B2 PdCu (Pm-3m), Ir substituting for Pd, 1 in 16 by r²SCAN (remark: doubtful: the average over energy may be far from the value at the Fermi level itself, and can even change the other way) => electronic density of states near the Fermi level (within about 0.4 eV) 1.016 states/eV per atom
Y5SbBi4 (Immm), neutral H interstitial, 30-atom cell by HSE06 => electronic density of states near the Fermi level (within about 0.4 eV) 0.153 states/eV per atom